Compound  Symmetry  System  Theory  Remark  Result
the reaction chain-C6* → 2 CCC* on Si-terminated MnP-type RhSi(011) (axes b < a < c)  -  chain-C6: a chain of bare carbon atoms  harmonic transition-state theory on optB88-vdW//rev-vdW-DF2  the same calculation in rev-vdW-DF2 missed its lab check on barriers  log10(k_f/s⁻¹) at 200 °C -1.2; log10(k_f/s⁻¹) at 300 °C 1.2; log10(k_f/s⁻¹) at 400 °C 2.9; log10 of the backward rate constant in site⁻¹ s⁻¹ at 300 °C and unit coverages 9.7
the reaction SiC* → C* + Si* on Al/Ir-terminated IrAl(110)  -  -  harmonic transition-state theory on optB88-vdW//rev-vdW-DF2  the same calculation in rev-vdW-DF2 missed its lab check on barriers  log10(k_f/s⁻¹) at 200 °C 7.2; log10(k_f/s⁻¹) at 300 °C 8.2; log10(k_f/s⁻¹) at 400 °C 8.9; log10 of the backward rate constant in site⁻¹ s⁻¹ at 300 °C and unit coverages 6.5
gas-phase negative ion formation via e⁻ + PtOCl2 → PtCl2 + O⁻  -  -  r²SCAN-D4//ωB97X-D3(BJ)  not checked against measurements; a ground state's spin is unsure  0 K thermochemical threshold energy 1.45 eV
gas-phase reaction LaBr → La + Br  -  -  CCSD(T)//PBE0-D3(BJ)  not checked against measurements; a ground state's spin is unsure; spin-orbit coupling is treated only roughly  enthalpy of bond dissociation at 298 K 426.7 kJ mol⁻¹
aqueous conversion of [YF3(OH)(H2O)2]⁻ (distorted octahedral, singlet) to [YF3(OH)(H2O)]⁻ (trigonal bipyramidal, singlet)  -  reaction balanced with liquid water  PBE0-D3(BJ)/SMD//B3LYP-D4 with no outer waters  not checked against measurements  standard Gibbs energy difference (products − reactants) at 25 °C 0.3 kJ mol⁻¹
amorphous Al2O3 with 7.2 OH per nm²  -  H2 adsorbed on a full inhibitor layer of (dimethylamino)trimethylsilane (bound by SiMe3(NMe2) + H* → SiC3H9* + C2H7N; 2.7 per nm²), 1.11 nm² cell  optB88-vdW//r²SCAN+rVV10  r2SCAN+rVV10 missed its lab check on layers' densities and losses; one patch of a glass that a learned potential made; the slab has a lower form  adsorption energy of the intact molecule, negative when bound -0.17 eV
amorphous InGa3Zn2O8 capped with amorphous HfO2  -  Zn atom (bonded to 4 O at 1.93 to 2.21 Å; 0.9 Å into the amorphous HfO2 from the interface) in a stack  HSE  one small model of the interface  net charge on Zn from ground-state IAO population analysis 1.52 e
Si  Fd-3m  Pb on Si's site at the Frank partial of interstitial type, Burgers vector 1/3⟨111⟩, line along ⟨110⟩, fault plane (111), core structure: 5/7 ring, with every atom fourfold, one defect per 15.4 Å of line  HSE06 on r²SCAN geometries  the same calculation in r2SCAN missed its lab check  dislocation binding energy of the defect with charge 0, positive if attractive 0.86 eV
amorphous SiO2  -  reaction Si-O + HBr → Si-Br + H-O of one molecule with one Si-O bond, mean over 3 typical bonds  r²SCAN on r²SCAN+rVV10 geometries  barely checked against measurements; a learned potential made the glass; probably about 0.2 eV too low, to judge by coupled cluster on molecules; at some sites the attacked bond doesn't fully break  transition-state energy relative to the gas-phase molecule and pristine glass 1.98 eV; activation barrier ΔE‡ referenced to the molecule's most stable precursor state at the bond 1.71 eV
the aqueous cleavage of the Ge-Te bond of GeH2(OH)-TeGeH3 (a cluster model of GeTe) by HBr  -  3 further explicit waters, etchant at 1 mol/L, its parts already together, direct path with no adduct  LC-ωPBE-D3(BJ)/SMD//B3LYP-D4  this method missed its lab check  ΔG of the reactant complex vs. separated reactants (25 °C) 11.2 kJ mol⁻¹; Gibbs energy ΔG of the post-reactive complex relative to the reactants at infinite separation (25 °C) 43.1 kJ mol⁻¹
bare Mo(110)  -  reaction [C4H9S]* + Mo(MeCp)(CO)2(NO) → [C4H9S]Mo(MeCp)(CO)(NO)* + CO (Mo(MeCp)(CO)2(NO) = dicarbonyl(methylcyclopentadienyl)(nitrosyl)molybdenum) at a full inhibitor layer of butanethiol (bound by BuSH → C4H9S* + ½ H2; 5.9 per nm²), less one molecule per cell,, 1.54 nm² cell, gas at 10 Pa  transition-state theory on r²SCAN+rVV10  not checked against measurements; from a constrained structure, not a true saddle; the top may be a constrained point on the way into the layer; with estimated vibrations  log₁₀ of the Arrhenius prefactor for the surface reaction starting from the adsorbed state, in s⁻¹, at 250 °C 12.1; log10 k_fwd (k_fwd in s⁻¹, adsorbed reactant) at 250 °C -8.5
H3PO4-induced splitting of Si(OSiH3)2F-OSiH3 (SiO2 model cluster) at its Si–O bond with H3O⁺ as co-reactant under aqueous conditions  -  associative reaction path, 1 M etchant as a preformed complex, 3 added explicit waters  ωB97M-V/SMD//B3LYP-D4  this method missed its lab check  ΔG‡(25 °C, largest rise from reactants or any earlier minimum) 60.8 kJ mol⁻¹; lg(k/s⁻¹) per bond from Eyring theory at 25 °C and c(preassociated etchant) = 1 mol/L 2.1
hydroxylated wurtzite ZnO(0001) (5.6 bridging OH/nm²)  -  surface Zn atom (bonded to 4 O; 1.2 Å below the adsorbate-free surface's top heavy atom; one of 3 alike) beside reacted AlMe2Cl (split into C2H6Al (on O) and Cl (on Zn)), surface concentration Γ = 0.92 nm⁻²  PBEsol ΔSCF on r²SCAN+rVV10 geometries  its lab check passed, but had no case like this; the slab has an unscreened polarization field; the slab's own field lowers the top's lines by roughly 0.2 eV against the substrate's; its calibration, in a metal, may not carry over; other products may be lower  Zn 2p3/2 BE (vs. E_vac of the adsorbate-free surface, one-point calibration to experiment) 1024.48 eV
low-density non-crystalline InGaZnO4 (mass density 4.75 g/cm³)  -  Ga atom (neighbours O at 1.83, 1.89, 1.90, 2.02 and 2.12 Å; nearest metal Zn at 2.90 Å), non-defective cell, melt-quench realization 6  HSE06 ΔSCF on r²SCAN geometries  not checked against measurements; a learned potential made the glass  gallium 2p core-level binding energy minus its mean value in the film without defects -0.13 eV
gaseous Ta(NEt2)2  -  name: bis(diethylamido)tantalum  B2GP-PLYP-D3(BJ)//ωB97X-D3(BJ)  not checked against measurements  vertical ionisation energy (VIE) 5.54 eV
AlH3I* dissociation to AlH3* + I* on the (110) face of the γ phase of TiAl, Al-terminated  -  -  harmonic transition-state theory on r²SCAN+rVV10//rev-vdW-DF2  the same calculation in rev-vdW-DF2 missed its lab check on barriers; a bond is so stretched that an adsorbate may be little more than its pieces; the slab's lower magnetic state isn't used  log10(k_f/s⁻¹) at 200 °C 6.2; log10(k_f/s⁻¹) at 300 °C 7.4; log10(k_f/s⁻¹) at 400 °C 8.2